Computed values

| crystal | space group | case | method | remark | result |
|---|---|---|---|---|---|
| SiH3Cl adsorbed on Si-terminated TaSi2(10-12) with 11.8 × 10¹⁴ atoms/cm² of predeposited Si | - | slab area 1.53 × 10⁻¹⁴ cm² per cell | RPBE//rev-vdW-DF2 | the same calculation in rev-vdW-DF2 missed its lab check on clean surfaces; it may split as it lands; it binds differently on the clean surface | change in adsorption energy from the clean surface (positive if weaker) 0.45 eV |
| aluminum nitride | - | oxygen–lithium complex (O_N–Li_Al), charge +1, spin 1, about Cs symmetry, nucleus: N with 3 Al at 1.86 Å and 1 Li at 1.98 Å, 3.28 Å from the atom with the most spin | DFT-HSE06 | - | net p spin on the atom (in its PAW sphere) 0.097 electrons |
| (111) face of bare nickel | - | ordered monolayer of the thiol C12H23F3S (R-SH → RS* + ½ H2, R = 12,12,12-trifluorododecyl) | optB88-vdW on rev-vdW-DF2 geometries | this kind of calculation missed its lab check | packing density with the lowest energy per molecule (out of 3.21, 3.85 and 4.81) 3.21 molecules/nm² |
| α-Al2O3 | R-3c | Y on Al's site next to Zr on Al's site, in its lowest form at each charge | DD-r2SCAN | not checked against measurements | relaxation volume (charge -1, Fermi level at the valence band top) 29.1 Å³; relaxation volume (charge -1, Fermi level at the conduction band bottom) 21.0 Å³ |